DFT results

We ran PET-MAD-S 1.6+D3(BJ) (machine-learned potential) on In4Se3S in P3m1 and found that its B0 is 30 GPa.

When rhombohedral As2STe2 in R3m is calculated with PET-OMAD-S+D3(BJ) (machine-learned potential), the B0 is 59 GPa.

When TlCl in Fm-3m is calculated with PET-OMAD-S (machine-learned potential), the B0 is 23 GPa. As measured, TlCl (cubic, Pm-3m) has a bulk modulus of 23.6 GPa (single crystal, 293 K, from single-crystal elastic constants).

When B2 LiAg is calculated with GGA-PBEsol, the B0 is 53 GPa.

When rhombohedral AlIn6As4Sb3 in R3m is calculated with PET-OMat-S (machine-learned potential), the B0 is 43 GPa.

When BaPbZr2O6 in Pmm2 is calculated with MACE-MPA-0+D3(BJ) (machine-learned potential), the B0 is 146 GPa.

When hexagonal Al3Mg2La in P6/mmm (on the lattice of LaPd2Al3) is calculated with MACE-MPA-0 (machine-learned potential), the B0 is 106 GPa.

We ran GGA-PBE on hexagonal AuS in P6_3mc and found that its B0 is 66 GPa.

When zinc-blende GaSb in F-43m is calculated with optB86b-vdW, the B0 is 48 GPa. When it is measured, the bulk modulus is 56.1 GPa (4-coordinated).

When trigonal In2YN3 in P-3m1 is calculated with PET-MAD-S 1.6 (machine-learned potential), the B0 is 167 GPa.

When rhombohedral HfZn2GeO6 in R3 is calculated with MACE-MPA-0 (machine-learned potential), the B0 is 165 GPa.

When tetragonal TiLuO2S in P4/mmm is calculated with MACE-MPA-0 (machine-learned potential), the B0 is 130 GPa.

We ran GGA-PBEsol on wurtzite InN in P63mc and found that its B0 is 136 GPa. As measured, it has a bulk modulus of 125.5 GPa (wurtzite, X-ray diffraction).

When hexagonal SnMgLi2Y2 in P-6m2 is calculated with PET-OMat-S (machine-learned potential), the B0 is 40 GPa.

We ran GGA-PBEsol on rhombohedral Ga2O3 in R-3 and found that its B0 is 176 GPa. Experimentally, Ga2O3 (β, C2/m) has a bulk modulus of 202 GPa.

We ran GGA-PBEsol on rock-salt SnSb in Fm-3m and found that its B0 is 59 GPa.